DFT results

At the transition-state theory on ωB97M(2)//PBE0-D3(BJ) level, the gas-phase reaction P(NEt2)3 + NH3 → P(NH2)(NEt2)2 + HNEt2 (remark: not checked against measurements; the barrier from the reactants' complex may be much higher) shows a common logarithm of the pseudo-unimolecular rate constant in s⁻¹ at 200 °C with the co-reactant at 100 Pa of -22.3, a common logarithm of the pseudo-unimolecular rate constant in s⁻¹ at 300 °C with the co-reactant at 100 Pa of -18.0 and a common logarithm of the pseudo-unimolecular rate constant in s⁻¹ at 400 °C with the co-reactant at 100 Pa of -15.0.

According to RPBE//rev-vdW-DF2, CH3N(C)CHCN(CH)CH3 on the (0001) surface of cobalt (remark: the same calculation in rev-vdW-DF2 missed its lab check) has a reaction energy to form it from the gases CH4, NH3 and H2 of 9.98 eV.

According to rev-vdW-DF2//r2SCAN+rVV10, the reaction SiCl3* + H* → SiCl2* + HCl(g) (elimination from an adsorbed fragment; the group's Cl leaves with the other site's H) at neighbouring atoms of two dimers in one row (Si-SiCl3 and Si-H) on otherwise H-terminated Si(001)-(2×1) (surface cell area 2.36 nm²) (remark: not checked against measurements; a lower path may exist) has a reaction barrier of 3.04 eV.

At the ωB97M-V/C-PCM//B3LYP-D4 level, the aqueous cleavage of the Si-Si bond of Si(OSiH3)2(SiH3)-SiH3 (a cluster model of silicon under its native oxide) by HF (3 further explicit waters, etchant at 1 mol/L, associative path) (remark: this method missed its lab check; the change with temperature is unreliable) shows a log10 of the pseudo-first-order Eyring rate constant per bond in s⁻¹ at 80 °C and 1 mol/L etchant of -2.7.

At the rev-vdW-DF2 level, the band of the rock of CH3 bonded to Si (mixed with the bend of OH bonded to Si; antisymmetric Si-C stretch of CH3 bonded to Si; the highest in wavenumber of 3 such; 14 modes per cell) on alpha-cristobalite SiO2(101) with mixed OSiMe3/OH termination (2.4 and 2.4 groups/nm², respectively) (1.6 nm² supercell) (remark: not checked against measurements; one of several forms of this termination) shows an IR intensity per cell with the field normal to the surface of 280 km/mol.

According to HSE06 on r2SCAN+rVV10 geometries, an m-ZrO2 (010) slab in vacuum (P21/c, 6 cation layers) (2 × (O → 2 F) per face per cell, cell area 27 Å²) (remark: not checked against measurements; the k-mesh can miss a band edge) has a two-surface average ionization energy (IE) of 9.95 eV, an electron affinity E_vac − EC (avg. of both sides) of 4.54 eV and a calculated band gap (counting any surface states) of 5.40 eV.

At the rev-vdW-DF2 level, 2L HfS2 with antiparallel AbC-AcB stacking order (stacking written from the bottom layer up, anion sites capitalized, field D/ε0 applied normal to the layers, positive toward the top, no relaxation in the field, top vacuum referenced to bottom vacuum after subtracting the applied potential ramp) (remark: not checked against measurements) shows a potential step under an external out-of-plane electric field of -2 V/nm of -1857.7 mV, a potential step under an external out-of-plane electric field of -1 V/nm of -905.2 mV, a potential step under an external out-of-plane electric field of -0.4 V/nm of -333.8 mV, a potential step under an external out-of-plane electric field of 0 V/nm of 47.2 mV, a potential step under an external out-of-plane electric field of 0.4 V/nm of 428.3 mV and a potential step under an external out-of-plane electric field of 1 V/nm of 999.8 mV.

At the rev-vdW-DF2 level, splitting of chemisorbed SiBr2I into adsorbed SiBr2 and an iodine adatom on Si-terminated WSi2(112) with the tetragonal structure (remark: this method missed its lab check) shows an ETS − EIS, with the adsorbed reactant as initial state of 0.07 eV.

At the DFT-r2SCAN level, ruthenium at the Σ5 (210)[001] symmetric tilt grain boundary in fcc rhodium (substitutional at a Rh site 1.2 Å from the GB plane, one solute per 0.81 nm²) (remark: this method missed its lab check) shows a segregation energy relative to a substitutional site in bulk Rh (negative = favorable segregation) of -0.05 eV.

According to DFT-r2SCAN, a Zn atom (bonded to 4 O; 3.87 Å from the defect) at an O vacancy holding one H (charge -1; as H on metal; the missing O was bonded to 2 In and 1 Ga; nearest metals In at 1.9 Å, Ga at 1.9 Å, In at 2.1 Å, Zn at 3.9 Å and Zn at 3.9 Å) in InGaZnO4 in a low-density amorphous state at 5.53 g/cm³ (remark: such values missed their lab check; a learned potential made the glass; metals trap two of the electrons, and in HSE06 such forms are almost never as stable as charge +1) has a ⁶⁷Zn C_Q of 24.1 MHz and a η (EFG) of 0.20.

At the LAK on r2SCAN geometries level, a Ga atom (bonded to 5 O at 1.81 to 2.10 Å) in amorphous Ga2O3 (defect-free, quenched sample 3) (remark: such values missed their lab check; a learned potential made the glass) shows a NQCC C_Q for Ga-71 of -17.2 MHz.

According to r2SCAN + T-matrix and Boltzmann transport, Sb on B's site in zinc-blende BP (space group F-43m) (charge +2, no free-carrier scattering, 1e20 defects/cm³) (remark: this method missed its lab check on dopants that give free carriers) has a mean phonon-defect scattering rate τ⁻¹ at 1.5 THz from the mass perturbation VM alone of 0.54 ns⁻¹, a mean phonon-defect scattering rate τ⁻¹ at 2 THz from the mass perturbation VM alone of 2.1 ns⁻¹, a mean phonon-defect scattering rate τ⁻¹ at 3 THz from the mass perturbation VM alone of 22 ns⁻¹, a mean phonon-defect scattering rate τ⁻¹ at 4 THz from the mass perturbation VM alone of 310 ns⁻¹, a mean phonon-defect scattering rate τ⁻¹ at 6 THz from the mass perturbation VM alone of 120 ns⁻¹ and a mean phonon-defect scattering rate τ⁻¹ at 8 THz from the mass perturbation VM alone of 76 ns⁻¹.

At the B2GP-PLYP-D3(BJ)//ωB97X-D3(BJ) level, HfF⁺ formation from gas-phase HfOF (e⁻ + HfOF → HfF⁺ + O + 2e⁻) (remark: not checked against measurements) shows a thermochemical onset at 0 K of 14.54 eV.

According to DFT-r2SCAN, an ordered alloy formed by replacing 1 out of every 4 As atoms with Sb in gallium arsenide (space group F-43m, no. 216) (neutral Ga4As3Sb supercell, space group P-43m, uniaxial tension along [111], all other stress components relaxed) has an interatomic distance of the most elongated Ga-As neighbor pair at 0% strain in tension of 2.481 Å, an interatomic distance of the most elongated Ga-As neighbor pair at 1% strain in tension of 2.497 Å, an interatomic distance of the most elongated Ga-As neighbor pair at 2.5% strain in tension of 2.523 Å, an interatomic distance of the most elongated Ga-As neighbor pair at 5% strain in tension of 2.571 Å, an interatomic distance of the most elongated Ga-As neighbor pair at 7.5% strain in tension of 2.625 Å and an interatomic distance of the most elongated Ga-As neighbor pair at 10% strain in tension of 2.689 Å.

At the HSE06+rVV10 on r2SCAN+rVV10 geometries level, one W atom on a free-standing octahedral (1T) PtSe2 monolayer missing one Se atom from the upper face and a nearest Se atom from the lower face (remark: the same calculation in r2SCAN+rVV10 missed its lab check; a lower state that displaces an atom of the sheet isn't counted) shows a −ΔE_ads at the most stable site, relative to the free atom of 6.02 eV.

According to DFT-PBEsol, Hf2Pd2In (space group P4/mbm, no. 127) (DFT-r2SCAN optimised crystal structure) has a ρ₀λ product along a (constant mean free path approximation) of 32.2 ×10⁻¹⁶ Ω m², a ρ₀λ product along c (constant mean free path approximation) of 8.23 ×10⁻¹⁶ Ω m² and a resistivity-mean free path product ρλ in the constant-λ approximation (from the orientationally averaged conductivity) of 16.3 ×10⁻¹⁶ Ω m².

According to HSE06 ΔSCF on r2SCAN geometries, a metal with a share of the trapped electrons at an O vacancy (charge 0) in amorphous indium gallium zinc oxide with an atomic ratio of In:Ga:Zn = 5:1:3 (remark: not checked against measurements; a learned potential made the glass; some sites may ionize in a larger cell; some sites aren't minima in HSE06) has a mean In 3d core-level binding-energy shift over the 6 sites bonded to 5 O (relative to the In mean in the defect-free film) of -0.48 eV.

According to ωB97M-V//ωB97X-D3(BJ), the gas-phase dissociative electron attachment e⁻ + RhOBr → RhO⁻ + Br (remark: not checked against measurements) has a thermochemical onset at 0 K of 1.44 eV.

At the DFT-r2SCAN level, Mg substituting for W in tungsten trioxide (space group P2_1/c, no. 14) (remark: this charge state isn't settled) shows a shortest Mg–O separation, defect charge +2 of 1.86 Å, an off-center displacement of Mg (charge state +2) of 0.70 Å, a shortest Mg–O separation, defect charge +1 of 1.87 Å, an off-center displacement of Mg (charge state +1) of 0.61 Å, a shortest Mg–O separation, defect charge -1 of 1.92 Å and an off-center displacement of Mg (charge state -1) of 0.44 Å.

At the RPBE ΔSCF on r2SCAN+rVV10 geometries level, a surface O atom (bonded to Ir, and to C and Al of the adsorbate; 0.9 Å above the adsorbate-free surface's top heavy atom) beside reacted AlMe2(OiPr) (split into C4H10AlO (on Ir and O) and CH3 (on O)) on Ir(111), with a quarter layer of O in fcc hollows (2×2) (coverage 0.98 per nm²) (remark: its lab check passed, but had no case like this; other products may be lower) shows an O 1s core-level binding energy relative to EF (calibrated against one experimental peak) of 531.14 eV.

At the DFT-r2SCAN level, V_O + N near the interface of a-Al2O3 on a-InGaZnO4 (2.0 Å into the a-Al2O3 from interface 2) (remark: one site in one model; not checked against measurements) shows a binding energy of N relative to a free N atom (positive if bound), charge state 0 before and after binding of 5.68 eV.

According to RPBE//rev-vdW-DF2, CH3NCH2CH on the Ni/Si-terminated (111) surface of NiSi (remark: the same calculation in rev-vdW-DF2 missed its lab check) has a reaction energy to form it from the gases CH4, NH3 and H2 of 2.93 eV.

At the PBEsol ΔSCF on r2SCAN+rVV10 geometries level, a surface Hf atom (bonded to 7 O; 1.8 Å below the adsorbate-free surface's top heavy atom) beside reacted EtCOOH (split into C3H5O2 (on Hf) and H (on O)) on hydroxylated m-HfO2(-111) slab with 2.3 singly coordinated and 2.3 bridge-bonded OH groups per nm² of surface (adsorbed at an areal density of 0.76/nm²) (remark: its lab check passed, but had no case like this; other products may be lower; less sure for a transition metal in a compound) shows a XPS chemical shift of Hf 4f7/2 from the substrate component of 0.15 eV.

At the r2SCAN+rVV10 level, antipolar orthorhombic Pbca ZrO2 with an iron cation fraction of 12.5% and a compensating oxygen-vacancy concentration of 3.12% of O sites (σ = 0, single SQS configuration, Zr28Fe4O62) shows a mean Bader charge on Fe atoms of 1.88 e, a mean Bader charge on Zr atoms of 2.68 e and a mean Bader charge on O atoms of -1.33 e.